## ordered Ta0.25Nb0.75Se2 [P-3m1]
LDA results
N(E) within ~0.4 eV of EF: 0.516 states/eV per atom
mixing energy relative to TaSe2 and NbSe2 in the P-3m1 structure: -1.188 meV per atom

## Sc5Au4In [P4/mmm], (110) surface, 9.5 Å film
GGA-PBEsol results
N(E) within ~0.2 eV of EF: 0.860 states/eV per atom

## AgCuHgGeTe4 [I-4], Na atom occupying a Hg lattice site (NaHg), substituted fraction x = 1/5
HSE06 results
substitutional energy: -0.83 eV

## Na4UO5 [I4/m], neutral native Na interstitial (Na_i), 40-atom simulation cell, with respect to the elemental phases
GGA-PBEsol results
formation enthalpy: 0.91 eV

## HfTiNiSi2 [Pmc2_1]
LDA results
remark: doubtful: it includes the strain energy of another functional's geometry
mixing energy relative to Ti2NiSi2 and Hf2NiSi2 in the P4/mbm structure: 3.755 meV per atom

## RbMnSe2 [I-4m2], (100) surface, thickness t = 5.9 Å
HSE06 results
computed Eg: 0.00 eV

## Ba4MgIn [P4/mmm]
EV93 results
computed Eg: 0.00 eV

## Cs5H4Br [C2/m], neutral H vacancy (VH) (site 1 of 2), 30-atom simulation cell, with respect to the elemental phases
r²SCAN results
formation enthalpy: 0.80 eV

## RhAg8 [I4/mmm], (001) surface, thickness t = 4.1 Å
HSE06 results
remark: doubtful
N(E) within ~0.2 eV of EF: 0.377 states/eV per atom

## ordered Sn0.1875Ge0.8125 [Cm], Sb atom occupying a Sn lattice site (SbSn) (site 1 of 3), substituted fraction x = 1/6
r²SCAN results
length of lattice vector a: 14.40 Å
cell length b: 8.338 Å
c: 7.158 Å
mean distance between the dopant and its 4 nearest neighbours: 2.694 Å
change in cell volume per atom: 0.876 %

## MnAuSe4 [P2/m], Br atom occupying a Se lattice site (BrSe) (next to 2 Au and 1 Mn), x_Br = 25%
GGA-PBEsol results
length of lattice vector a: 4.954 Å
cell length b: 3.609 Å
c: 7.101 Å
mean distance between the dopant and its 3 nearest neighbours: 2.644 Å
change in cell volume per atom: 1.431 %

## AuAg4, (110) thin film, approximately 9 Å thick, {210} in cubic notation
BEEF-vdW results
E_vac − EF: 4.34 eV

## Cu3ZnAl2 [Imma], (001) surface, 6.3 Å film
r²SCAN results
remark: doubtful
N(E) within ~0.2 eV of EF: 0.245 states/eV per atom

## PuNi5 [P6/mmm], Co atom occupying a Ni lattice site (CoNi) (6-fold site), substituted fraction x = 1/30
GGA-PBEsol results
remark: doubtful
length of lattice vector a: 4.799 Å
c: 3.901 Å
mean distance between the dopant and its 6 nearest neighbours: 2.388 Å
change in cell volume per atom: -0.078 %

## Ge4Si11C [Cm], neutral interstitial H (H_i), supercell of 32 atoms
HISS results
N(E) within ~0.4 eV of EF: 0.064 states/eV per atom

## Al4N3P [Pm]
GGA-PBEsol results
average electron effective mass: 0.25 mₑ

## Mo2RhPt [Pmm2], neutral Pt-on-Rh antisite, 32-atom cell, from the pure elements
HSE06 results
remark: doubtful: it includes the strain energy of another functional's geometry
formation enthalpy: -0.41 eV

## MgPb3Se2Te2 [R3m]
r²SCAN results
computed widest DOS gap near the Fermi level EF: 0.849 eV
computed energy of the lowest unoccupied state relative to the highest occupied state: 0.849 eV

## Ti4Ni7AgAl4 [P-43m]
HSE06 results
atomic volume: 13.0 Å³/atom

## RhCo2Ni [P3m1], (11-20) surface, thickness t = 3.8 Å
GGA-PBEsol results
magnetic moment per atom: 1.32 μB/atom

## KCuTe, (11-20) thin film, ~11 Å thick, indexed on the ordered crystal's axes, outermost K replaced by Na
LDA results
E_vac − E_VBM: 4.64 eV

## Fe8Pt [I4/mmm]
r²SCAN results
N(E) within ~0.4 eV of EF: 0.539 states/eV per atom
spin polarization near EF: -54.13 %
maximum local spin moment: 2.914 μ_B

## 3R-gallium selenide, Hf atom occupying a Ga lattice site (HfGa) (site 2 of 2), substituted fraction x = 1/14
r²SCAN results
remark: doubtful: it includes the strain energy of another functional's geometry
substitutional energy: 1.06 eV

## LaYAgCu [F-43m], Ca atom occupying an Y lattice site (CaY), substituted fraction x = 1/8
r²SCAN results
N(E) within ~0.4 eV of EF: 0.771 states/eV per atom

## Hf2Zr2NbS10 [P-3m1]
LDA results
N(E) within ~0.4 eV of EF: 0.198 states/eV per atom

## AuAg2In [I4/mmm], Mg atom occupying an Ag lattice site (MgAg), substituted fraction x = 1/18
GGA-PBEsol results
N(E) within ~0.4 eV of EF: 0.286 states/eV per atom

## SnZrCl6 [R-3], Sb atom occupying a Sn lattice site (SbSn), substituted fraction x = 1/4
LAK results
net spin magnetic moment per cell: 1 μ_B
maximum local spin moment: 0.229 μ_B

## Ba4SnPbBi5 [Pm]
PET-OMat-S (machine-learned potential) results
bulk modulus K: 29 GPa

## La6GeTe5 [C2/m], (010) surface, thickness t = 20.2 Å
HSE03 results
N(E) within ~0.2 eV of EF: 0.491 states/eV per atom

## Co3PdNi4 [R3m]
r²SCAN results
length of lattice vector a: 2.523 Å
c: 49.05 Å

## Ba3Sr3SnPb2Ge3 [C2]
TM results
remark: doubtful: it includes the strain energy of another functional's geometry
formation energy per atom: -0.63 eV atom⁻¹

## YTaO4 [Pmn21], (100) surface, 10.6 Å film
SevenNet-l3i5 (machine-learned potential) results
remark: doubtful: the cells may differ in a second way, such as a distortion that only some of them made, so their differences needn't come from the stated change
γ_surf: 0.66 J/m^2